DFT results

When anti-bixbyite Mg$_{3}$P$_{2}$ is calculated with r2SCAN, the bulk modulus is 62 GPa. When Li$_{3}$AcAs$_{2}$ (space group P-3m1, No. 164) is calculated with r2SCAN, the bulk modulus is 51 GPa. We ran r2SCAN+rVV10 on Ba$_{7}$Zn$_{2}$In$_{4}$Sn$_{6}$Br$_{2}$ (space group R-3m, No. 166) and found that its bulk modulus is 34 GPa. When Sr$_{2}$Bi$_{2}$O$_{7}$ (space group Imma, No. 74) is calculated with PBEsol, the bulk modulus is 113 GPa.